Calculated properties

At the rev-vdW-DF2//r2SCAN+rVV10 level, the Ge(110) surface with each top-layer Ge bonded to one H, after 8.8 O/nm² are adsorbed (A = 1.36 nm² per surface cell) (remark: r2SCAN+rVV10 missed its lab check on level shifts) shows a vacuum level offset between the modified and unmodified surfaces (modified minus unmodified), referenced to the bulk-like region of the slab of 1.42 eV.